When Fe11Co5 (space group P4/mmm) is calculated with r²SCAN+DMFT at 600 K with a fixed double counting, the relative change in resistivity for a tenfold reduction in the assumed scattering rate is 10 %, the paramagnetic-state power factor at 600 K from dynamical mean-field theory is 0.0 μW/(cm K²) and the κel (DMFT, PM phase, T = 600 K) is 19.9 W/(m·K).
When tetragonal Ni₄Fe₅ (space group I4/mmm) (j: 1.1, double counting: fixed, bands: r2scan, kelvin: 600) is calculated with r²SCAN+DMFT at 600 K with J = 1.1 eV and a fixed double counting, the relative change in resistivity for a tenfold reduction in the assumed scattering rate is 2 %, the paramagnetic-state power factor at 600 K from dynamical mean-field theory is 0.0 μW/(cm K²) and the κel (DMFT, PM phase, T = 600 K) is 13.1 W/(m·K).
We ran r²SCAN+DMFT at 600 K with a fixed double counting on cubic Ni₁₂Fe₃Nb (space group Im3̄m) (double counting: fixed, bands: r2scan, kelvin: 600) and found that its relative change in resistivity for a tenfold reduction in the assumed scattering rate is 18 % and its κel (DMFT, PM phase, T = 600 K) is 13.5 W/(m·K).
We ran r²SCAN+DMFT at 600 K on CrPdO₂ delafossite and found that its relative change in resistivity for a tenfold reduction in the assumed scattering rate is 81 %.
When rhombohedral Co₈Hf₃Sc (space group R3m) is calculated with r²SCAN+DMFT at 600 K with a fixed double counting, the relative change in resistivity for a tenfold reduction in the assumed scattering rate is 78 %.
We ran PBEsol+DMFT at 600 K with a fixed double counting on tetragonal RuMnSr₂O₆ (space group I4/m) (double counting: fixed, bands: pbesol, kelvin: 600) and found that its relative change in resistivity for a tenfold reduction in the assumed scattering rate is 12 %, its paramagnetic-state power factor at 600 K from dynamical mean-field theory is 0.8 μW/(cm K²) and its κel (DMFT, PM phase, T = 600 K) is 3.0 W/(m·K).
When orthorhombic OsCo (space group Pmma) is calculated with r²SCAN+DMFT at 600 K with a fixed double counting, the relative change in resistivity for a tenfold reduction in the assumed scattering rate is 79 %.
When RhAs2O6 (space group P42/mnm) is calculated with r²SCAN+DMFT at 600 K, the relative change in resistivity for a tenfold reduction in the assumed scattering rate is 89 %.
We ran r²SCAN+DMFT at 600 K with a fixed double counting on orthorhombic Fe₆TbGe₆ (space group Cmcm) and found that its relative change in resistivity for a tenfold reduction in the assumed scattering rate is 17 % and its κel (DMFT, PM phase, T = 600 K) is 11.3 W/(m·K).
We ran r²SCAN+DMFT at 600 K with a fixed double counting on gupeiite (Fe₃Si) and found that its relative change in resistivity for a tenfold reduction in the assumed scattering rate is 5 %, its paramagnetic-state power factor at 600 K from dynamical mean-field theory is 1.6 μW/(cm K²) and its electronic contribution to the thermal conductivity at 600 K (DMFT) is 8.5 W/(m·K).
We ran r²SCAN+DMFT at 600 K with a fixed double counting on TaMnSi (space group P-62m) and found that its relative change in resistivity for a tenfold reduction in the assumed scattering rate is 55 %.
We ran r²SCAN+DMFT at 600 K with J = 0.3 eV and a fixed double counting on MnCoGa (space group I4mm) (j: 0.3, double counting: fixed, bands: r2scan, kelvin: 600) and found that its relative change in resistivity for a tenfold reduction in the assumed scattering rate is 63 %.
When rhombohedral CoFe₆Ge (space group R3̄m) (double counting: fixed, bands: r2scan, kelvin: 600) is calculated with r²SCAN+DMFT at 600 K with a fixed double counting, the relative change in resistivity for a tenfold reduction in the assumed scattering rate is 10 %, the paramagnetic-state power factor at 600 K from dynamical mean-field theory is 0.3 μW/(cm K²) and the κel (DMFT, PM phase, T = 600 K) is 14.1 W/(m·K).
When orthorhombic Ga₃Co₂Ca (space group Cmcm) is calculated with r²SCAN+DMFT at 600 K with a fixed double counting, the relative change in resistivity for a tenfold reduction in the assumed scattering rate is 67 %.
We ran r²SCAN+DMFT at 600 K on Bi5Ir2O12 (space group C2/m) and found that its relative change in resistivity for a tenfold reduction in the assumed scattering rate is 78 %.
When MnRu3 (space group P63/mmc) (j: 1.2, double counting: fixed, bands: r2scan, kelvin: 600) is calculated with r²SCAN+DMFT at 600 K with J = 1.2 eV and a fixed double counting, the relative change in resistivity for a tenfold reduction in the assumed scattering rate is 20 %, the paramagnetic-state power factor at 600 K from dynamical mean-field theory is 0.0 μW/(cm K²) and the κel (DMFT, PM phase, T = 600 K) is 28.4 W/(m·K).
When monoclinic Os₂La₃O₁₀ (space group C2/m) (double counting: following, bands: pbesol, kelvin: 600) is calculated with PBEsol+DMFT at 600 K, the relative change in resistivity for a tenfold reduction in the assumed scattering rate is 42 %, the paramagnetic-state power factor at 600 K from dynamical mean-field theory is 1.4 μW/(cm K²) and the κel (DMFT, PM phase, T = 600 K) is 0.7 W/(m·K).
We ran r²SCAN+DMFT at 600 K with a fixed double counting on cubic RuTc₃ (space group Pm3̄m) and found that its relative change in resistivity for a tenfold reduction in the assumed scattering rate is 86 %.
When HfFeGe (space group P-62m) (j: 0.4, double counting: fixed, bands: r2scan, kelvin: 600) is calculated with r²SCAN+DMFT at 600 K with J = 0.4 eV and a fixed double counting, the relative change in resistivity for a tenfold reduction in the assumed scattering rate is 70 %.
When orthorhombic CoFeSi (space group Pnma) (j: 1.2, double counting: fixed, bands: r2scan, kelvin: 600) is calculated with r²SCAN+DMFT at 600 K with J = 1.2 eV and a fixed double counting, the relative change in resistivity for a tenfold reduction in the assumed scattering rate is 5 %, the paramagnetic-state power factor at 600 K from dynamical mean-field theory is 0.0 μW/(cm K²) and the κel (DMFT, PM phase, T = 600 K) is 10.0 W/(m·K).
When tetragonal Ni₁₂Mn₃Ta (space group P4/mmm) is calculated with r²SCAN+DMFT at 600 K with a fixed double counting, the relative change in resistivity for a tenfold reduction in the assumed scattering rate is 15 %, the paramagnetic-state power factor at 600 K from dynamical mean-field theory is 5.6 μW/(cm K²) and the κel (DMFT, PM phase, T = 600 K) is 12.2 W/(m·K).
We ran r²SCAN+DMFT at 600 K with a fixed double counting on tetragonal AlCo₄Mn₃ (space group I4/mmm) and found that its relative change in resistivity for a tenfold reduction in the assumed scattering rate is 3 %, its paramagnetic-state power factor at 600 K from dynamical mean-field theory is 1.8 μW/(cm K²) and its κel (DMFT, PM phase, T = 600 K) is 9.7 W/(m·K).
We ran r²SCAN+DMFT at 600 K with a fixed double counting on trigonal SnFe₅ (space group P3̄m1) and found that its relative change in resistivity for a tenfold reduction in the assumed scattering rate is 4 %, its paramagnetic-state power factor at 600 K from dynamical mean-field theory is 0.0 μW/(cm K²) and its κel (DMFT, PM phase, T = 600 K) is 10.5 W/(m·K).
When cubic Ir₃Fe (space group Pm3̄m) (j: 1.2, double counting: fixed, bands: r2scan, kelvin: 600) is calculated with r²SCAN+DMFT at 600 K with J = 1.2 eV and a fixed double counting, the relative change in resistivity for a tenfold reduction in the assumed scattering rate is 38 %, the paramagnetic-state power factor at 600 K from dynamical mean-field theory is 0.0 μW/(cm K²) and the κel (DMFT, PM phase, T = 600 K) is 47.5 W/(m·K).